We ran HSE on a neutral Zr-on-Hf antisite (site 3 of 3) in Hf6ZrN7 [C2/m] (42-atom cell, from the pure elements) (remark: doubtful: it includes the strain energy of another functional's geometry) and found that its ΔE$_f$ is -0.2 eV.

We ran r2SCAN+D3(BJ)-ATM on the point defect F$_{\mathrm{i}}$ (q = 0) in V$_2$Te$_9$ [C2/c] (44-site supercell, all Δμ = 0 relative to the elemental phases) (remark: doubtful: it includes the strain energy of another functional's geometry) and found that its ΔE$_f$ is -2.8 eV.